formula  case  functional  remark  result
Mo(c-CCHCHCHCHCH)* → Mo* + c-CCHCHCHCHCH* on Mo(111)  -  RPBE//rev-vdW-DF2  this method puts whole depositions too far uphill  ΔE$_{rxn}$ (species adsorbed separately) 0.77 eV
the reaction cyclo[CH(O)CHCHCHCHCH]* → C6H6* + O* on Ir(211)  -  rev-vdW-DF2  not checked against measurements  ΔE$_{rxn}$ (species adsorbed separately) -1.12 eV
the reaction Ti(HN(CH3)2)N* → TiN* + HN(CH3)2* on N/Ti-terminated TiN(100)  -  rev-vdW-DF2  this method puts whole depositions too far uphill  ΔE$_{rxn}$ (species adsorbed separately) 0.34 eV
the reaction CH3CHC* → CH2CHC* + H* on Al-terminated RuAl(100)  -  RPBE//rev-vdW-DF2  not checked against measurements  ΔE$_{rxn}$ (species adsorbed separately) 0.00 eV
the reaction CH3C(CH3)N* → CH3C(CH2)N* + H* on Si-terminated CoSi2(111)  -  optB88-vdW//rev-vdW-DF2  not checked against measurements  ΔE$_{rxn}$ (species adsorbed separately) 0.05 eV
CH$_{3}$CH(CH)NCHCH* → CH$_{3}$C(CH)NCHCH* + H* on the Ni/Si-terminated NiSi(010) surface (lattice parameters b < a < c)  -  r2SCAN+rVV10//rev-vdW-DF2  not checked against measurements  ΔE$_{rxn}$ (species adsorbed separately) -0.27 eV
the reaction Ta(CH3OH)(CH3O)N* → Ta(CH3O)N* + CH3OH* on N-terminated ε-TaN(10-11)  -  rev-vdW-DF2  this method puts whole depositions too far uphill  ΔE$_{rxn}$ (species adsorbed separately) -0.08 eV
w-CoO(0001) with a bridging OH density of 5.7 × 10¹⁴ cm⁻² (Co native oxide model)  reaction O-H* + MoO2Cl2 → O-MoO2Cl* + HCl at a full inhibitor layer of acetic acid (bound by AcOH + OH* → C2H3O2* + H2O; 5.7 per nm²), less one molecule per cell,, surface cell area 1.40 nm²  rev-vdW-DF2//r2SCAN+rVV10  not checked against measurements; this method nearly closes the oxide's gap  reaction energy with the products still adsorbed, referenced to the separated reactants -1.21 eV; ΔE, separated reactants → separated products -0.82 eV
silicon (100)-(2×1) with a single fluorine on each dimer atom  etch step F(g) → F (on the site's own Ge), with the surface's Si-Si and Ge-F parted (the first reaction of F• near the Ge-Si back bond of (*Si)GeF3; once the site has reacted with 2 F2; Ge in place of the reacting Si atom), 1.18 nm² supercell  rev-vdW-DF2//r2SCAN+rVV10  not checked against measurements  reaction energy relative to the separated reactants -3.75 eV
the reaction PO* → O* + P* on Si-terminated IrSi(011) (axes b < a < c)  -  r2SCAN+rVV10//rev-vdW-DF2  not checked against measurements  ΔE$_{rxn}$ (species adsorbed separately) 1.10 eV
SiCl$_{2}$(a) → SiCl(a) + Cl(a) on the Si-terminated (112) face of the tetragonal polymorph of WSi$_{2}$  -  r2SCAN+rVV10//rev-vdW-DF2  not checked against measurements  ΔE$_{rxn}$ (species adsorbed separately) -0.29 eV
dissociation of adsorbed SiClN(CH$_{3}$)$_{2}$ into adsorbed N(CH$_{3}$)$_{2}$ and SiCl on the Si-terminated (112) surface of tetragonal MoSi$_{2}$  -  optB88-vdW//rev-vdW-DF2  not checked against measurements; the surface itself rearranges  ΔE$_{rxn}$ (species adsorbed separately) 0.09 eV
the reaction CHCHO* → HCO* + CH* on Ni(111)  -  RPBE//rev-vdW-DF2  not checked against measurements  ΔE$_{rxn}$ (species adsorbed separately) 0.18 eV
the reaction CH2NCHC(CH2)O* + O* → CH2C(O)CHNCH* + OH* on Cu(111)  -  r2SCAN+rVV10//rev-vdW-DF2  not checked against measurements  ΔE$_{rxn}$ (species adsorbed separately) 0.22 eV
beta-Si$_{3}$N$_{4}$ (0001) surface, 6.0 NH$_{2}$/nm² + 6.0 NH/nm²  reaction N-AlMe2* + NH3 + NH3 → N-AlMe(NH2)* + CH4 + NH3 (co-reactant's ligand exchange; following N-H* + AlMe3 → N-AlMe2* + CH4; the grafted Al is bonded to one N and two NH2 of the surface), 1.50 nm² supercell  HSE06-D3(BJ)//r2SCAN+rVV10  not checked against measurements; other bonds change too  energy of reaction between isolated reactants and isolated products -0.40 eV; reaction energy to the adsorbed product state, referenced to the separated reactants, before desorption -0.96 eV; combined desorption energy of both gas-phase products 0.55 eV
methyl-terminated amorphous SiO$_{2}$ with residual OH (2.8 Si-CH$_{3}$ and 1.4 OH per nm²), a model of SiOCH  reaction O-H* + SiH3(nBu) → O-SiH2(nBu)* + H2 (SiH3(nBu) = butylsilane), surface cell area 1.45 nm²  optB88-vdW//r2SCAN+rVV10  not checked against measurements; one patch of a glass that a learned potential made; the slab may have a lower form  reaction energy with the products still adsorbed, referenced to the separated reactants -1.60 eV; ΔE, separated reactants → separated products -1.52 eV; ΔE$_{des}$ (gaseous product) 0.08 eV